Task: estimate the r²SCAN result for V7Ir (I4/mmm).
Answer: magnetic moment 0.00 μB/atom

Task: estimate the r²SCAN result for Th2HfTaON5 (Pc).
Answer: mass per unit volume 11.16 g/cm³, E_hull (compound itself excluded from the hull) 31 meV/atom and cohesion energy 7.42 eV atom⁻¹

Task: estimate the r²SCAN result for the chromium tantalum sulfide CrTa5S4 (Aem2).
Answer: mass per unit volume 10.23 g/cm³, E_hull (compound itself excluded from the hull) 125 meV/atom, cohesion energy 6.25 eV atom⁻¹ and electronic density of states at the Fermi level N(EF) 0.28 per eV per atom

Q: What does r²SCAN give for Nd8TaO4(AsO4)7 (P1)?
A: The mean atomic volume is 13.4 A^3/atom.